Calculated properties

We ran DFT (r2SCAN) on the cubic GeV₂S₄ (1 1 0) surface in Fd3̄m and found that its surface energy is 0.67 J/m2.

We ran DFT (r2SCAN) on Sc2NiCu in P4/mmm and found that its shear modulus is 41 GPa and its Young's modulus is 110 GPa.

When orthorhombic La₂VO₅ in Pnma is calculated with r2SCAN+U, the theoretical least direct gap is 1.49 eV.

When monoclinic FeMoO₃ in C2/m is calculated with hybrid DFT (HSE06), the theoretical least direct gap is 1.06 eV, the density is 5.72 g/cm³ and the energy above competing phases is 74 meV/atom.

When trigonal Zn₃O₂S in P3 is calculated with r2SCAN+rVV10, the formation energy is -1.40 eV/atom.

We ran derived from VASP (r2SCAN) and from the RPA on formation and cohesion (on r2SCAN's orbitals) on monoclinic NiScF₇ in P2₁ and found that its disagreement between the RPA's formation energy and the functional's is 0.23 eV per atom.

When Li7O3 in P4/nmm is calculated with DFT (r2SCAN), the density is 1.75 g/cm³, the energy above competing phases is 21 meV/atom, the cohesive energy is 3.72 eV/atom and the states at Fermi level is 0.05 per eV per atom.

We ran DFT (r2SCAN) on tetragonal Mn₂Pt in P4/mmm and found that its largest atomic moment is 3.95 μB, its magnetisation is 0.55 T, its size of the spin polarisation at Fermi level is 23 % and its lead of parallel spins over the best other order is -206 meV per magnetic atom.

When orthorhombic SrLaTiMoO₆ in Pmmm is calculated with DFT (r2SCAN), the largest atomic moment is 1.12 μB, the magnetisation is 0.00 T and the lead of parallel spins over the best other order is -318 meV per magnetic atom.

We ran r2SCAN+U on orthorhombic SrMn₃O₄ in Pmmm and found that its volume is 12.5 Å³/atom.

We ran DFT (r2SCAN) on cubic BaSrMgWO₆ in F4̄3m and found that its volume is 12.9 Å³/atom.

When tetragonal RaMn₂N₂ in I4̄m2 is calculated with DFT (r2SCAN), the largest atomic moment is 3.16 μB, the magnetisation is 0.00 T, the size of the spin polarisation at Fermi level is 0.00 % and the lead of parallel spins over the best other order is -71 meV per magnetic atom.